DFT results

DFT (r2SCAN) gives Ba2IrCu in R3m, #160 (+1.5% (0001) biaxial strain) a lowest optical phonon frequency at Γ (imaginary shown as negative) of 54.78 cm⁻¹.
DFT-PBEsol predicts that ZnV4GaC2 in P-6m2, #187 (at the lattice parameters of MgV4GaC2) has an electron-phonon resistivity at 300 K of 42 μΩ-cm.
hybrid DFT (HSE06) gives cubic CaZrF6 in Fm-3m (+1.6% biaxial strain in the (001) plane) a theoretical min. direct gap of 9.137 eV.
hybrid DFT (HSE06) gives PdCu2 in Fd-3m, #227 a theoretical band gap of 0.0 eV.